First-principles data

compound  symmetry  system  functional  remark  result
monoclinic HfO$_2$  P2$_1$/c  Ti–Ba defect pair (Ti$_{Hf}$–Ba$_{Hf}$), charge -1, spin 1/2, about C1 symmetry, nucleus: O with 3 Hf at 2.05 to 2.11 Å, 2.59 Å from the atom with the most spin  r2SCAN on HSE06 geometries  this charge is never the stable one; in a test radical the isotropic part was over 25% off the all-electron value  ¹⁷O Fermi contact term -10.2 MHz; uniaxial hyperfine constant b of the oxygen-17 nucleus (A∥ = a + 2b) -5.83 MHz
α-Al$_2$O$_3$  R$\bar{3}$c  Zr–La defect pair (Zr$_{Al}$–La$_{Al}$), charge -1, spin 1, about C1 symmetry, nucleus: O with 2 Al at 1.73 to 1.82 Å, 1 Zr at 2.09 Å and 1 La at 2.40 Å, 2.09 Å from the atom with the most spin  r2SCAN on HSE06 geometries  in a test radical the isotropic part was over 25% off the all-electron value  ¹⁷O Fermi contact term -0.59 MHz; uniaxial hyperfine constant b of the oxygen-17 nucleus (A∥ = a + 2b) 1.47 MHz
ZnO  -  Mg–Cu defect pair (Mg$_{Zn}$–Cu$_{Zn}$), charge 0, spin 1/2, about C1 symmetry, nucleus: O with 4 Zn at 1.97 to 1.98 Å, 4.94 Å from the atom with the most spin  DD-PBE0 on HSE06 geometries  -  ¹⁷O Fermi contact term -1.32 MHz; uniaxial hyperfine constant b of the oxygen-17 nucleus (A∥ = a + 2b) -0.60 MHz; ¹⁷O C$_Q$ -0.25 MHz; Voronoi spin population of the atom 0.003 electrons
monoclinic ZrO2  P21/c  Ga on Zr's site next to a vacancy of O, charge +2, spin 1/2, on the O site with 3 Zr at a mean 2.09 Å, about C1 symmetry, nucleus: O with 1 Ga at 1.92 Å and 2 Zr at 2.07 to 2.20 Å, 2.57 Å from the atom with the most spin  HSE06  -  ¹⁷O Fermi contact term -16.1 MHz; uniaxial hyperfine constant b of the oxygen-17 nucleus (A∥ = a + 2b) -12.0 MHz; ¹⁷O C$_Q$ -3.40 MHz; electric field gradient asymmetry parameter 0.47; Voronoi spin population of the atom 0.068 electrons; N$_s$↑ − N$_s$↓ in the atom's PAW sphere 0.003 electrons
ZrHfO$_4$  Pc  W–Al defect pair (W$_{Hf}$–Al$_{Zr}$), polar orthorhombic phase, Hf and Zr in alternate (001) planes, charge 0, spin 1/2, about C1 symmetry, nucleus: O with 1 W at 1.91 Å, 1 Hf at 2.23 Å and 1 Zr at 2.23 Å, 1.91 Å from the atom with the most spin  r2SCAN on HSE06 geometries  in a test radical the isotropic part was over 25% off the all-electron value  ¹⁷O Fermi contact term -1.85 MHz; uniaxial hyperfine constant b of the oxygen-17 nucleus (A∥ = a + 2b) -5.61 MHz
HfSiO$_4$  I4$_1$/amd  substitutional Sb on the Hf site, charge -2, spin 1/2, about D2d symmetry, nucleus: O with 1 Si at 1.61 Å, 1 Hf at 2.13 Å and 1 Sb at 2.25 Å, 2.25 Å from the atom with the most spin, mean of 4 alike  PBEsol on HSE06 geometries  this charge is never the stable one  ¹⁷O Fermi contact term -11.1 MHz; uniaxial hyperfine constant b of the oxygen-17 nucleus (A∥ = a + 2b) -0.91 MHz; ¹⁷O C$_Q$ -2.77 MHz; Voronoi spin population of the atom 0.019 electrons
sinoite (Si$_2$N$_2$O)  -  P–Al defect pair (P$_{Si}$–Al$_{Si}$), charge -1, spin 1/2, about C1 symmetry, nucleus: O with 1 P at 1.61 Å and 1 Al at 1.78 Å, 1.61 Å from the atom with the most spin  r2SCAN on HSE06 geometries  this charge is never the stable one; in a test radical the isotropic part was over 25% off the all-electron value  ¹⁷O Fermi contact term -94.5 MHz; uniaxial hyperfine constant b of the oxygen-17 nucleus (A∥ = a + 2b) -32.7 MHz
MgO  -  substitutional Zr on the Mg site, charge +1, spin 1/2, about D4h symmetry, nucleus: O with 1 Zr at 2.10 Å and 5 Mg at 2.13 to 2.17 Å, 2.1 Å from the atom with the most spin, mean of 2 alike  DD-PBE0 on HSE06 geometries  -  ¹⁷O Fermi contact term 2.05 MHz; uniaxial hyperfine constant b of the oxygen-17 nucleus (A∥ = a + 2b) -0.65 MHz; ¹⁷O C$_Q$ 1.04 MHz; Voronoi spin population of the atom 0.003 electrons
hexagonal La$_2$O$_3$  P$\bar{3}$m1  O–Al defect pair (O$_{i}$–Al$_{La}$), charge +1, spin 1/2, about C1 symmetry, nucleus: O with 1 O at 1.34 Å and 3 La at 2.57 to 3.18 Å, part of the defect and with the most spin  DD-PBE0 on HSE06 geometries  -  ¹⁷O Fermi contact term -46.3 MHz; uniaxial hyperfine constant b of the oxygen-17 nucleus (A∥ = a + 2b) -98.7 MHz; ¹⁷O C$_Q$ 15.9 MHz; Voronoi spin population of the atom 0.549 electrons
rutile GeO2  P42/mnm  Au on Ge's site, charge 0, spin 1/2, about C2h symmetry, nucleus: O with 3 Ge at 1.87 to 1.90 Å, 4.47 Å from the atom with the most spin, mean of 4 alike  DD-PBE0 on HSE06 geometries  -  ¹⁷O Fermi contact term -2.73 MHz; uniaxial hyperfine constant b of the oxygen-17 nucleus (A∥ = a + 2b) -1.58 MHz; ¹⁷O C$_Q$ 8.05 MHz; Voronoi spin population of the atom 0.008 electrons
anatase (TiO$_2$)  -  N–F defect pair (N$_{O}$–F$_{O}$), charge +1, spin 1/2, about Cs symmetry, nucleus: O with 3 Ti at 1.81 to 2.06 Å, 2.55 Å from the atom with the most spin  HSE06  this charge is never the stable one  ¹⁷O Fermi contact term -1.48 MHz; uniaxial hyperfine constant b of the oxygen-17 nucleus (A∥ = a + 2b) -1.56 MHz; ¹⁷O C$_Q$ 1.09 MHz; electric field gradient asymmetry parameter 0.67; Voronoi spin population of the atom 0.011 electrons; integrated p spin density inside the atomic PAW sphere 0.010 electrons
α-quartz SiO2  P3221  Al on Si's site next to S on O's site, charge +2, spin 1/2, about C1 symmetry, nucleus: O with 1 S at 1.58 Å and 1 Si at 1.74 Å, 1.58 Å from the atom with the most spin  HSE06  -  ¹⁷O Fermi contact term -20.8 MHz; uniaxial hyperfine constant b of the oxygen-17 nucleus (A∥ = a + 2b) -30.2 MHz; ¹⁷O C$_Q$ -9.82 MHz; electric field gradient asymmetry parameter 0.17; Voronoi spin population of the atom 0.165 electrons; N$_s$↑ − N$_s$↓ in the atom's PAW sphere 0.004 electrons
cubic Y$_2$O$_3$  -  N–Ge defect pair (N$_{O}$–Ge$_{Y}$), charge +1, spin 1/2, on the Y site with 6 O at a mean 2.28 Å, about C1 symmetry, nucleus: O with 4 Y at 2.25 to 2.32 Å, 3.12 Å from the atom with the most spin  DD-PBE0 on HSE06 geometries  -  ¹⁷O Fermi contact term -1.74 MHz; uniaxial hyperfine constant b of the oxygen-17 nucleus (A∥ = a + 2b) -1.67 MHz; ¹⁷O C$_Q$ -0.93 MHz; Voronoi spin population of the atom 0.008 electrons
beta-Ga$_2$O$_3$  C2/m  Fe–Ca defect pair (Fe$_{Ga}$–Ca$_{Ga}$), charge -1, spin 5/2, on the Ga site with 6 O at a mean 2.00 Å and the Ga site with 6 O at a mean 2.00 Å, about C1 symmetry, nucleus: O with 2 Ga at 1.83 to 1.97 Å, 1 Fe at 2.07 Å and 1 Ca at 2.31 Å, 2.07 Å from the atom with the most spin  HSE06  -  ¹⁷O Fermi contact term -11.5 MHz; uniaxial hyperfine constant b of the oxygen-17 nucleus (A∥ = a + 2b) -2.38 MHz; ¹⁷O C$_Q$ 4.23 MHz; electric field gradient asymmetry parameter 0.77; Voronoi spin population of the atom 0.086 electrons; N$_s$↑ − N$_s$↓ in the atom's PAW sphere 0.007 electrons
cubic In$_2$O$_3$  -  Ti–N defect pair (Ti$_{In}$–N$_{O}$), charge +1, spin 1/2, on the In site with 6 O at a mean 2.19 Å, about C1 symmetry, nucleus: O with 4 In at 2.14 to 2.23 Å, 2.87 Å from the atom with the most spin  DD-PBE0 on HSE06 geometries  this charge is never the stable one  ¹⁷O Fermi contact term -7.22 MHz; uniaxial hyperfine constant b of the oxygen-17 nucleus (A∥ = a + 2b) -5.10 MHz; ¹⁷O C$_Q$ 1.27 MHz; Voronoi spin population of the atom 0.028 electrons
ZrSiO$_4$  I4$_1$/amd  vacancy–Y defect pair (V$_{O}$–Y$_{Zr}$), charge 0, spin 1/2, about Cs symmetry, nucleus: O with 1 Si at 1.61 Å and 2 Zr at 2.23 to 2.25 Å, 1.61 Å from the atom with the most spin  HSE06  this charge is never the stable one  ¹⁷O Fermi contact term -54.3 MHz; uniaxial hyperfine constant b of the oxygen-17 nucleus (A∥ = a + 2b) -14.1 MHz; ¹⁷O C$_Q$ 3.50 MHz; electric field gradient asymmetry parameter 0.88; Voronoi spin population of the atom 0.088 electrons; N$_s$↑ − N$_s$↓ in the atom's PAW sphere 0.006 electrons
antiferrodistortive TiSrO$_3$  -  substitutional Ni on the Ti site, charge -1, spin 1/2, about C1 symmetry, nucleus: O with 1 Ni at 1.91 Å, 1 Ti at 1.99 Å and 4 Sr at 2.62 to 2.80 Å, 1.91 Å from the atom with the most spin  DD-PBE0 on HSE06 geometries  some of the distortion may be the host's own  ¹⁷O Fermi contact term -12.2 MHz; uniaxial hyperfine constant b of the oxygen-17 nucleus (A∥ = a + 2b) 1.94 MHz; ¹⁷O C$_Q$ -6.29 MHz; Voronoi spin population of the atom -0.020 electrons
BN  F$\bar{4}$3m  O–C defect pair (O$_{N}$–C$_{B}$), charge -1, spin 1/2, about Cs symmetry, nucleus: O with 3 B at 1.46 to 1.52 Å, part of the defect, 2.1 Å from the atom with the most spin  PBEsol on HSE06 geometries  -  ¹⁷O Fermi contact term -46.2 MHz; uniaxial hyperfine constant b of the oxygen-17 nucleus (A∥ = a + 2b) -11.5 MHz; ¹⁷O C$_Q$ 9.55 MHz; Voronoi spin population of the atom 0.063 electrons